Calculated properties

According to r2SCAN+rVV10, C8H11N7O5 (space group P-1) has a mean Bader charge (C) of 0.74 e, a mean Bader charge (H) of 0.15 e, a mean Bader charge (O) of -0.62 e and a mean Bader charge (N) of -0.64 e.

At the r2SCAN meta-GGA level, Al2Ca5Sb (space group I4/mcm) shows a magnetic moment of 0.2 μB/atom.

At the r2SCAN+rVV10 level, Ca2SbBr (space group C2/c) shows an electron effective mass of 0.43 m_e.

At the r2SCAN+rVV10 level, Sn3SeS2 (space group P-3m1) shows a shear modulus of 33.4 GPa, a Young's modulus of 84.2 GPa, a Poisson ratio of 0.26, a density of 5.53 g/cm³, a hydrostatic bulk modulus of 58.9 GPa and a universal anisotropy index of 2.0.

According to r2SCAN+U, WCoCa2O6 (space group P2_1/c) has an electron mass (along b) of 3.9 m_e, an electron mass (at 22° from the normal to the bc plane) of 11 m_e and an electron mass (at 22° from c) of 17 m_e.

According to r2SCAN meta-GGA, Ga7PtBa2 (space group P-4m2) has a states at the Fermi level per eV per atom of its element (Ba 5d) of 0.51, a states at the Fermi level per eV per atom of its element (Pt 5d) of 0.37, a states at the Fermi level per eV per atom of its element (Ga 4s) of 0.050 and a states at the Fermi level per eV per atom of its element (Ga 4p) of 0.33.

According to r2SCAN meta-GGA, CrAlSi (space group Fdd2) has an absorption of a small sphere in water (400 to 700 nm) of 9.3 μm²/μm³ and an absorption of a small sphere in water (700 to 1350 nm) of 4.1 μm²/μm³.

According to r2SCAN+rVV10, VSe2 (space group P-6m2) has an energy above hull of 6 meV/atom, a cohesive energy of 4.30 eV/atom and a density of 5.63 g/cm³.

According to r2SCAN meta-GGA, BiPd12Y3 (space group P4/mmm) has an electrons per atom (filled shells, Bi 6p) of 2.9 and a band centre from the Fermi level (filled shells, Bi 6p) of -4.67 eV.

According to r2SCAN meta-GGA, ordered Hf0.5Zr0.5P (space group P6_3mc) has a mean Bader charge (Hf) of 1.78 e, a mean Bader charge (Zr) of 1.70 e and a mean Bader charge (P) of -1.74 e.

At the r2SCAN meta-GGA level, Ba2SrWO6 (space group Fm-3m) shows a volume of 16 Å³/atom.

At the r2SCAN meta-GGA level, GaInZnPd (space group Cm) shows a states at the Fermi level per eV per atom of its element (Pd 4d) of 0.13, a states at the Fermi level per eV per atom of its element (Zn 3d) of 0.007, a states at the Fermi level per eV per atom of its element (In 5s) of 0.079, a states at the Fermi level per eV per atom of its element (In 5p) of 0.22, a states at the Fermi level per eV per atom of its element (Ga 4s) of 0.064 and a states at the Fermi level per eV per atom of its element (Ga 4p) of 0.32.